Calculated properties

We ran DD-PBE0 on HSE06 geometries on Ni on Si's site in 4H-SiC [P63mc] (4H polytype, charge -2, spin 1, on the hexagonal site of Si, about C3v symmetry, nucleus: C with 3 Si at 1.82 to 1.83 Å and 1 Ni at 2.02 Å, 2.02 Å from the atom with the most spin, mean of 3 alike) and found that its ¹³C Fermi contact term a is 11.7 MHz, its dipolar ¹³C hyperfine coupling constant T (A∥ = a_iso + 2T) is 5.05 MHz and its N↑ − N↓ in the atom's Voronoi cell is 0.102 electrons.